CoZr₆As₂ in P-62m, No. 189; r2SCAN meta-GGA; theoretical bandgap energy 0.00 eV
La₄O₄S₃ in Amm2, No. 38; r2SCAN+rVV10; theoretical bandgap energy 2.65 eV
CrCs₂F₅ in P4/mmm, No. 123; r2SCAN meta-GGA; theoretical bandgap energy 2.63 eV
Cd2SiO4 in Pnma; HSE06 hybrid DFT; theoretical bandgap energy 3.35 eV
BeCd₄Se₅ in I-4, No. 82; HSE06 hybrid DFT; theoretical bandgap energy 1.97 eV
HfSrP₂ in I-42d, No. 122; HSE06 hybrid DFT; theoretical bandgap energy 1.73 eV
Rb2Pd3S4 in Fddd; HSE06 hybrid DFT; theoretical bandgap energy 2.28 eV
cadmium cyanamide (CdCN₂) in R-3m, No. 166; HSE06 hybrid DFT; theoretical bandgap energy 3.63 eV
rhombohedral iron trifluoride in R-3c, No. 167; r2SCAN+rVV10; theoretical bandgap energy 2.89 eV
sodium hexatitanate (Na₂Ti₆O₁₃) in C2/m, No. 12; r2SCANh; theoretical bandgap energy 4.38 eV; vs experiment: band gap 3.5 eV (powder)
Hf₈N₅ in P-4m2, No. 115; r2SCAN meta-GGA; theoretical bandgap energy 0.00 eV
Na₂BO₄H₄Cl in P4/nmm, No. 129; HSE06 hybrid DFT; theoretical bandgap energy 6.79 eV
In₃Hg₂Ag₃Te₈ in P-4, No. 81; G0W0 with spin-orbit coupling; theoretical bandgap energy 0.33 eV
CdHgMg₂Te₄ in I-42m, No. 121; an optimally tuned hybrid with spin-orbit coupling; theoretical bandgap energy 2.09 eV
Al₂CS in Pna2₁, No. 33; DD-r2SCANH; theoretical bandgap energy 4.14 eV
HgCuSeCl in Pbam, No. 55; r2SCAN+rVV10; theoretical bandgap energy 0.72 eV
SnTi₂O₆ in P4₂/mnm, No. 136; DD-RSH-CAM with spin-orbit coupling; theoretical bandgap energy 4.22 eV
TlBS₂ in R-3m, No. 166; HSE06 hybrid DFT; theoretical bandgap energy 2.42 eV
Rb3Ga2As2 in Immm; DFT-LDA; theoretical bandgap energy 0.00 eV
Sn₂Sc₂O₇ in Pmmn, No. 59; HSE06 hybrid DFT; theoretical bandgap energy 2.83 eV
Dy₂BaS₄ in Pnma, No. 62; HSE06 hybrid DFT (remark: 4f levels left out); theoretical bandgap energy 2.62 eV
TaNa₂RbO₄ in I-42m, No. 121; HSE06 hybrid DFT; theoretical bandgap energy 5.57 eV
corundum-type In2O3 in R-3c; r2SCAN+U; theoretical bandgap energy 1.80 eV; vs experiment: band gap 3.0 eV (corundum type, approximate)
K₃SiTe₃ in C2/m, No. 12; HSE06 hybrid DFT; theoretical bandgap energy 2.62 eV